Calculated properties

formula, theory, remark, result
silicon–Si0.75Ge0.21875Sn0.03125 heterointerface (substrate: Si(110)), HSE06 + spin-orbit coupling, -, band offset CBM(Si0.75Ge0.21875Sn0.03125) − CBM(Si) 0.010 eV; band offset VBM(Si) − VBM(Si0.75Ge0.21875Sn0.03125) -0.373 eV; computed energy gap of Si 1.123 eV; computed energy gap of Si0.75Ge0.21875Sn0.03125 0.760 eV
cobalt aluminide (110)/hafnium oxide (−111) (baddeleyite type), r2SCAN+rVV10, -, separation between the metal and substrate slabs 1.35 Å
cubic ceria (111)/tetragonal bismuth oxyselenide (101) interface, r2SCAN+rVV10, -, separation work 0.41 J/m²; minimum atom–atom distance between film and substrate 2.56 Å; interface dipole potential step ΔV 0.06 eV
MAX-phase Ti2AlN (0001)/orthorhombic yttrium fluoride (010) interface, r2SCAN+rVV10, -, minimum atom–atom distance between film and substrate 2.07 Å; interface dipole potential step ΔV 1.52 eV
TiN on 6H-SiC(000-1), r2SCAN with HSE06 band edges, this method failed its lab check, electron barrier height 0.14 eV; hole barrier height 2.77 eV
V3Sb/c-BN (001) Schottky junction, r2SCAN with HSE06 band edges, this method failed its lab check, electron barrier height 2.92 eV; hole barrier height 2.86 eV
P3121 Te(10-10) on I-42d MgSiAs2(001), r2SCAN+rVV10 with HSE06 band edges, -, band offset VBM(Te) − VBM(MgSiAs2) 0.54 eV; band offset CBM(Te) − CBM(MgSiAs2) -0.81 eV
Fm-3m Rh2P(111) on P63/m Ca5P3O12F(11-20), r2SCAN+rVV10, this method failed a lab check: work of separation, separation work 0.67 J/m²
MoPt2Si3/aluminum arsenide (001) Schottky junction, r2SCAN with HSE06 band edges, this method failed its lab check, electron barrier height 1.03 eV; hole barrier height 0.97 eV
cubic lanthanum (111)/monoclinic zirconia (110) interface, r2SCAN+rVV10, this method failed a lab check: work of separation, separation work 1.67 J/m²
WC-type molybdenum phosphide (10-10)/eulytite-type bismuth germanate (100) interface, r2SCAN+rVV10, -, minimum atom–atom distance between film and substrate 1.65 Å; interface dipole potential step ΔV 0.25 eV
I-42m Cu2CdSnS4(001) on Fm-3m RbI(100), r2SCAN+rVV10, -, separation work 0.24 J/m²; minimum atom–atom distance between film and substrate 2.68 Å; interface dipole potential step ΔV 0.69 eV
orthorhombic zinc silicon nitride (100)/orthorhombic dicalcium stannide (101) interface, r2SCAN+rVV10 with HSE06 band edges, -, band offset VBM(ZnSiN2) − VBM(Ca2Sn) -2.46 eV; band offset CBM(ZnSiN2) − CBM(Ca2Sn) 2.04 eV
platinum (111)/A-type sesquioxide-type lanthanum oxide (0001), r2SCAN+rVV10, this method failed a lab check: a work of adhesion's change between two substrates, ideal work of separation (W_sep) 1.39 J/m²; Wad (capped at 2γ_metal) 1.39 J/m²; equilibrium contact angle 110 °
osmium/beryllium telluride (001) Schottky junction, DFT-r2SCAN, -, specific interface energy γi 2.39 J/m²
I4/mmm ZrAl3(001) on I41/amd ThCl4(001), r2SCAN+rVV10, this method failed a lab check: work of separation, separation work 0.52 J/m²